Computed values

compound & case & method & remark & result \\
\hline
A-type La2O3 & Sn incorporated on the La sublattice (Sn_La), spin state with total moment 0 μB for defect charge +1 and 1 μB for defect charge 0, metastable form of the defect at charge 0 & DD-r2SCAN & one charge is never the lowest (negative U); the carrier changes its orbital on the way; one vibration describes it poorly; from an extrapolated curve; such barriers missed their lab check, and real ones can be far lower & classical capture barrier from the configuration-coordinate curves (electron capture at charge +1) 0.01 eV; Marcus capture barrier (electron capture at charge +1) 0.01 eV \\
aqueous In(OH)2(H2O)-PH2 + HF reaction (In–P cleavage, InP cluster model) & 6 additional explicit water molecules, 1 M etchant, pathway in which the metal first binds the incoming group & ωB97M-V/SMD//B3LYP-D4 & this method missed its lab check; the metal has fewer neighbors than in many solids, so may react far more easily than its film; the metal may hold too few waters; ωB97M-V's barriers on metals are below measured ones & Gibbs energy barrier at 25 °C (largest rise from the reactants or any minimum reached first, even off the path) 90.4 kJ/mol; log10 of the Eyring rate per bond in s⁻¹ (25 °C, 1 mol/L of etchant) -3.0 \\
In-Ga-Zn oxide (amorphous, 4:1:1 metal atomic ratio) & In atom (with a share of the trapped electrons; neighbours O at 2.05, 2.18 and 2.24 Å; nearest metal In at 2.69 Å; 2.12 Å from the defect) at an O vacancy holding one H (charge -1; as H on metal; the missing O was bonded to 4 In; nearest metals In at 1.8 Å, In at 2.1 Å, In at 2.5 Å, In at 2.5 Å and Ga at 3.4 Å) & r²SCAN & such values missed their lab check, which had only other elements; a learned potential made the glass; it may ionize in a larger cell; metals trap two of the electrons, and in HSE06 such forms are almost never as stable as charge +1 & quadrupole coupling C_Q of ¹¹⁵In -405 MHz; field-gradient asymmetry η 0.34 \\
ferroelectric o-phase (Pca21) Hf0.5Zr0.5O2 (001) layer between two grounded Ta-terminated TaN (111) contacts & 8 cation planes thick, ordered alloy, rock-salt TaN strained to fit the film, abrupt single-domain model, polarization counted from cubic fluorite, with 1/2 O removed and 1/2 F added for each outermost cation at its top interface, polarized toward the top interface & spin-polarized r2SCAN+rVV10 on geometries relaxed without spin & not checked against measurements; an electrode reconstructed; an electrode reconstructed in the reference capacitor; includes any change in the interface's reconstruction & energy change from the stoichiometric interface (relative to O2 and F2 at 0 K, uncorrected) 0.16 eV per O replaced \\